DFT results

Q: What does SevenNet-0 (machine-learned potential) give for Co₃Si₂Ge₂ (space group Cm, no. 8)?
A: The atomic volume is 13.3 Å^3/atom.

Q: What does GGA-PBEsol give for HfTi₂Fe₃Ir₃Ga₃ (space group Imm2, no. 44)?
A: The atomic volume is 13.5 Å^3/atom.

Q: What does PET-OMAD-S (machine-learned potential) give for NbPd₆Au₂ (space group Immm, no. 71)?
A: The atomic volume is 15.2 Å^3/atom.

Task: estimate the r²SCAN result for Nb₅Tl (space group Cmmm, no. 65).
Answer: atomic volume 18.6 Å^3/atom